According to rev-vdW-DF2, the reaction Ru(dmbd)(CO)3* → Ru(dmbd)(CO)2* + CO* on Ru(0001) precovered with 3.8 CO per nm² (1.59 nm² cell, dmbd: 2,3-dimethylbutadiene) (remark: this method missed its lab check on clean surfaces' barriers) has an energy of the activated complex relative to the reactant in the gas phase of -3.55 eV.
According to RPBE//rev-vdW-DF2, the reaction (CH3)2NNH2* → N(CH3)2* + NH2* on Mo(110) precovered with 1.1 PhMe per nm² (1.75 nm² cell) (remark: any barrier to entering the layer is left out) has an energy of the activated complex relative to the reactant in the gas phase of -0.05 eV.